First-principles data

FeCo2B(1 2 1) (Pnma) was studied in DFT (r2SCAN), where its surface energy per unit area equals 2.68 J m⁻².

Within r²SCAN+rVV10, the (21-2) surface of ZrBr2 (P-1) is found to have a surface energy per unit area of 0.28 J m⁻².

Within r²SCAN+rVV10, the (110) surface of MgNi4Th6N11 (Immm) is found to have a surface energy per unit area of 1.62 J m⁻².

Within r²SCAN+rVV10, HgCd2F6(10-10) (P-3m1) is found to have a surface energy per unit area of 0.79 J m⁻².